First-principles data

According to PBEsol on HSE06 geometries, a pair made of the vacancy and a H interstitial defect in Ge (germanium) (at the measured lattice, charge 0, spin 1/2, about Cs symmetry, nucleus: Ge with 4 Ge at 2.44 to 2.49 Å, 5.89 Å from the atom with the most spin, mean of 2 alike) (remark: probably depends on the cell's size; sensitive to the k-mesh; rough, as it's sensitive to the k-mesh; the isotropic part lacks core polarization) has an isotropic component of the germanium-73 hyperfine tensor of -6.95 MHz and a ⁷³Ge axial hyperfine parameter b (defined by A∥ = a + 2b) of -1.85 MHz.
According to DD-PBE0 on HSE06 geometries, a pair made of Be substituting for Al and Ge substituting for Al in AlN (aluminum nitride) (charge +1, spin 1/2, about C1 symmetry, nucleus: Ge with 4 N at 1.87 to 1.88 Å, part of the defect, 3.75 Å from the atom with the most spin) (remark: the isotropic part lacks core polarization) has an isotropic component of the germanium-73 hyperfine tensor of 0.50 MHz and a ⁷³Ge axial hyperfine parameter b (defined by A∥ = a + 2b) of -0.06 MHz.
At the r2SCAN on HSE06 geometries level, Pt on Ge's site in rutile GeO2 (space group P42/mnm) (charge +1, spin 1/2, about D2h symmetry, nucleus: Ge with 6 O at 1.87 to 1.93 Å, 3.47 Å from the atom with the most spin, mean of 4 alike) (remark: the isotropic part lacks core polarization) shows an isotropic component of the germanium-73 hyperfine tensor of 1.05 MHz and a ⁷³Ge axial hyperfine parameter b (defined by A∥ = a + 2b) of -0.02 MHz.
At the r2SCAN on HSE06 geometries level, a pair made of Ge substituting for La and Ge substituting for La in hexagonal lanthana (charge -1, spin 1/2, about C1 symmetry, nucleus: Ge with 3 O at 1.93 to 1.97 Å, part of the defect, 4.18 Å from the atom with the most spin) (remark: this charge is never the stable one; the isotropic part lacks core polarization) shows an isotropic component of the germanium-73 hyperfine tensor of 0.39 MHz and a ⁷³Ge axial hyperfine parameter b (defined by A∥ = a + 2b) of -0.05 MHz.
At the r2SCAN on HSE06 geometries level, a pair made of Be substituting for Ga and Ge substituting for Ga in monoclinic gallium(III) oxide (charge +1, spin 1/2, on the Ga site with 4 O at a mean 1.84 Å and the Ga site with 4 O at a mean 1.84 Å, about C1 symmetry, nucleus: Ge with 4 O at 1.76 to 1.78 Å, part of the defect, 3.35 Å from the atom with the most spin) (remark: the isotropic part lacks core polarization) shows an isotropic component of the germanium-73 hyperfine tensor of 0.45 MHz and a ⁷³Ge axial hyperfine parameter b (defined by A∥ = a + 2b) of -0.06 MHz.
According to r2SCAN on HSE06 geometries, Ir substituting for Si in zinc-blende SiGe (space group No. 216) (an ordered alloy, charge 0, spin 1/2, about C3v symmetry, nucleus: Ge with 4 Si at 2.40 to 2.41 Å, 6.13 Å from the atom with the most spin, mean of 3 alike) (remark: the isotropic part lacks core polarization) has an isotropic component of the germanium-73 hyperfine tensor of -9.12 MHz and a ⁷³Ge axial hyperfine parameter b (defined by A∥ = a + 2b) of -0.94 MHz.